{"compound": "Te2SeO7", "space_group": "P-1", "method": "r2SCAN+D4", "heat of formation [eV atom⁻¹]": -0.86}
{"compound": "VNaO₃", "space_group": "R3̄, #148", "measured": "VNaO3 (phase not stated): formation enthalpy -1145 kJ/mol (monoclinic)", "method": "DFT (PBEsol)", "heat of formation [eV atom⁻¹]": -2.29}
{"compound": "α-Ge₃N₄", "measured": "Ge3N4 (phase not stated): formation enthalpy -0.0973 eV/atom (298 K)", "method": "r2SCAN meta-GGA", "heat of formation [eV atom⁻¹]": -0.16}
{"compound": "TlAcSe2", "space_group": "P63/mmc", "method": "r2SCAN meta-GGA", "heat of formation [eV atom⁻¹]": -1.66}
{"compound": "Mg2PdB2", "space_group": "P63/mmc", "method": "r2SCAN meta-GGA", "heat of formation [eV atom⁻¹]": -0.29}
{"compound": "KBS₂", "space_group": "R3̄c, #167", "method": "r2SCAN meta-GGA", "heat of formation [eV atom⁻¹]": -1.02}
{"compound": "TlBa2AgTe4", "space_group": "I-42m", "method": "r2SCAN meta-GGA", "heat of formation [eV atom⁻¹]": -1.08}
{"compound": "MgPdAl", "space_group": "Cmcm", "method": "r2SCAN meta-GGA", "heat of formation [eV atom⁻¹]": -0.63}